Computed values

* LiEu3O4 (Pnma): DFT-r2SCAN interband ε2 (3 eV) 1.3, interband ε2 (5 eV) 1.9
* LaPt3Sn (I4mm, #107): DFT-r2SCAN interband ε2 (3 eV) 12, interband ε2 (5 eV) 6.4
* Ag7As (Fm-3m, #225): DFT-r2SCAN interband ε2 (3 eV) 4.7, interband ε2 (5 eV) 4.0
* La5YP6 (C2/m, #12): r2SCAN+rVV10 interband ε2 (3 eV) 7.9, interband ε2 (5 eV) 7.6
* La2CuAl3 (Fmmm, #69): DFT-r2SCAN interband ε2 (3 eV) 9.3, interband ε2 (5 eV) 9.5
* Cr5MnSi2 (P-4m2, #115): DFT-r2SCAN interband ε2 (0.5 eV) 49, interband ε2 (0.75 eV) 43, interband ε2 (1 eV) 38, interband ε2 (1.25 eV) 39, interband ε2 (1.5 eV) 36, interband ε2 (2 eV) 32
* PdTiO4 (Cmmm, #65): DFT-r2SCAN interband ε2 (0.5 eV) 0.04, interband ε2 (0.75 eV) 0.13, interband ε2 (1 eV) 0.67, interband ε2 (1.25 eV) 3.1, interband ε2 (1.5 eV) 1.8, interband ε2 (2 eV) 3.5
* DyFeSi (P4/nmm): DFT-r2SCAN interband ε2 (3 eV) 11, interband ε2 (5 eV) 8.3
* Bi2HfF11 (Ibam, #72): DFT-r2SCAN interband ε2 (0.5 eV) 1.8, interband ε2 (0.75 eV) 3.3, interband ε2 (1 eV) 4.3, interband ε2 (1.25 eV) 2.1, interband ε2 (1.5 eV) 0.47, interband ε2 (2 eV) 0.66
* VRuGe (P-3m1, #164): DFT-r2SCAN interband ε2 (0.5 eV) 38, interband ε2 (0.75 eV) 28, interband ε2 (1 eV) 27, interband ε2 (1.25 eV) 28, interband ε2 (1.5 eV) 26, interband ε2 (2 eV) 25
* TiTa2Cr (P4/mmm, #123): DFT-r2SCAN interband ε2 (3 eV) 21, interband ε2 (5 eV) 13
* La2Cu3GaGe4 (P-4m2): DFT-r2SCAN interband ε2 (3 eV) 16, interband ε2 (5 eV) 9.3
* PtAu2 (P-3m1, #164): DFT-r2SCAN interband ε2 (0.5 eV) 65, interband ε2 (0.75 eV) 37, interband ε2 (1 eV) 22, interband ε2 (1.25 eV) 20, interband ε2 (1.5 eV) 21, interband ε2 (2 eV) 15
* HfTaFeCo (F-43m): DFT-r2SCAN interband ε2 (3 eV) 19, interband ε2 (5 eV) 11
* Hf2Au3 (P4/nmm, #129): DFT-r2SCAN interband ε2 (3 eV) 16, interband ε2 (5 eV) 11
* bcc gold: DFT-r2SCAN interband ε2 (0.5 eV) 0.00, interband ε2 (0.75 eV) 0.00, interband ε2 (1 eV) 0.00, interband ε2 (1.25 eV) 0.00, interband ε2 (1.5 eV) 0.23, interband ε2 (2 eV) 3.2
* Y2Pt3InSi4 (P-4m2): DFT-r2SCAN interband ε2 (3 eV) 15, interband ε2 (5 eV) 8.6
* Fe4ZnGaC2 (P-6m2): DFT-r2SCAN interband ε2 (0.5 eV) 11, interband ε2 (0.75 eV) 31, interband ε2 (1 eV) 28, interband ε2 (1.25 eV) 25, interband ε2 (1.5 eV) 27, interband ε2 (2 eV) 25
* Sc4AlN3 (P63/mmc): DFT-r2SCAN interband ε2 (3 eV) 6.7, interband ε2 (5 eV) 6.4
* Yb2FeS4 (Fd-3m, #227): DFT-r2SCAN interband ε2 (0.5 eV) 4.9, interband ε2 (0.75 eV) 6.6, interband ε2 (1 eV) 6.1, interband ε2 (1.25 eV) 2.7, interband ε2 (1.5 eV) 3.2, interband ε2 (2 eV) 4.1
* CaScRh2 (P4/mmm): DFT-r2SCAN interband ε2 (3 eV) 6.2, interband ε2 (5 eV) 11
* La2GeSe (Pmmn, #59): r2SCAN+rVV10 interband ε2 (3 eV) 7.9, interband ε2 (5 eV) 8.7
* SrAg3Se3 (R-3, #148): r2SCAN+rVV10 interband ε2 (3 eV) 1.1, interband ε2 (5 eV) 5.8
* NbVFe2 (P4/mmm): DFT-r2SCAN interband ε2 (3 eV) 20, interband ε2 (5 eV) 9.7
* Sc5Ru4Cd (P4/mmm): DFT-r2SCAN interband ε2 (0.5 eV) 56, interband ε2 (0.75 eV) 22, interband ε2 (1 eV) 11, interband ε2 (1.25 eV) 6.9, interband ε2 (1.5 eV) 8.0, interband ε2 (2 eV) 12
* Ni2AuSn (Pmmn, #59): DFT-r2SCAN interband ε2 (0.5 eV) 20, interband ε2 (0.75 eV) 9.1, interband ε2 (1 eV) 13, interband ε2 (1.25 eV) 13, interband ε2 (1.5 eV) 11, interband ε2 (2 eV) 11
* Sc3PdAu2 (P4/mmm): DFT-r2SCAN interband ε2 (3 eV) 6.5, interband ε2 (5 eV) 10
* SrCu2AlSe4 (I-42m, #121): DFT-r2SCAN interband ε2 (0.5 eV) 17, interband ε2 (0.75 eV) 6.5, interband ε2 (1 eV) 1.3, interband ε2 (1.25 eV) 1.8, interband ε2 (1.5 eV) 1.6, interband ε2 (2 eV) 2.8
* Sr4AgIn3 (P4/mmm, #123): DFT-r2SCAN interband ε2 (0.5 eV) 48, interband ε2 (0.75 eV) 29, interband ε2 (1 eV) 16, interband ε2 (1.25 eV) 20, interband ε2 (1.5 eV) 13, interband ε2 (2 eV) 8.5
* D019 MoRh3 (P63/mmc, #194): DFT-r2SCAN interband ε2 (3 eV) 36, interband ε2 (5 eV) 8.1
* NaCaTlPb (F-43m, #216): DFT-r2SCAN interband ε2 (0.5 eV) 247, interband ε2 (0.75 eV) 229, interband ε2 (1 eV) 67, interband ε2 (1.25 eV) 26, interband ε2 (1.5 eV) 13, interband ε2 (2 eV) 4.6
* Ti3NbC2P2 (P3m1, #156): DFT-r2SCAN interband ε2 (3 eV) 16, interband ε2 (5 eV) 11